Calculated properties

Task: estimate the LDA result for ZrO<sub>2</sub> in the tetragonal P42/nmc structure with S substituted on 1.56% of the anion sites (unstrained Zr<sub>32</sub>O<sub>63</sub>S supercell) (remark: not checked against measurements).
Answer: ⟨ε<sub>∞</sub>⟩ 5.66